{"formula": "amorphous indium gallium oxide with an atomic In:Ga ratio of 3:1", "case": "In atom (bonded to 6 O; 3.61 Å from the defect) at interstitial H (charge -1; as a hydroxyl; nearest metals Ga at 2.3 Å, In at 2.4 Å, Ga at 2.6 Å, In at 2.6 Å and In at 3.4 Å)", "xc": "HSE06 on r2SCAN geometries", "remark": "such values missed their lab check, which had only other elements; a learned potential made the glass; it may ionize in a larger cell; metals trap two of the electrons, and in HSE06 such forms are almost never as stable as charge +1; the sign means little, as η is near 1", "¹¹⁵In NQCC (C_Q) [MHz]": 196}